Simulation summary

GGA-PBE predicts that the neutral Ti vacancy in Ti$_{2}$PbSrO$_{6}$ in Pmm2, #25 (supercell size: 30 atoms, reference: pure elements) has a formation energy E$_{f}$ of 13.15 eV.

PET-OMAD-S (machine-learned potential) gives the neutral Si vacancy (site 7 of 7) in Si$_{7}$C$_{3}$ in Cm, #8 (supercell of 30 atoms, under silicon-rich conditions) a formation energy E$_{f}$ of -0.51 eV.

GGA-PBE gives a neutral Ti vacancy (site 1 of 3) in ZrTi3Si3Ge in Pm (32-atom cell, from the pure elements) (remark: doubtful: it includes the strain energy of another functional's geometry) a formation energy E$_{f}$ of 3.04 eV.

PET-OMat-S (machine-learned potential) gives the neutral Y vacancy (6-fold site) in Y$_{3}$C$_{2}$I in P$\bar{3}$m1, #164 (supercell size: 24 atoms, reference: pure elements) a formation energy E$_{f}$ of 6.92 eV.